DFT results

crystal	space group	case	theory	remark	highest-frequency Γ mode without LO–TO splitting [cm⁻¹]
Ga3B2Bi5	I-4m2	-	PET-OMAD-S (machine-learned potential)	without LO-TO splitting	443
rhombohedral Na$_{2}$CaSnBr$_{6}$	#146	-	r2SCAN meta-GGA	without LO-TO splitting	188
monoclinic CsKCd$_{2}$SPo$_{2}$	#8	+3.6% isotropic strain within the (001) plane	DFT (PBEsol)	without LO-TO splitting	295
tetragonal CaMg$_{2}$H$_{6}$	#123	+0.8% isotropic strain within the (110) plane	r2SCAN+D3(BJ)-ATM	without LO-TO splitting	1759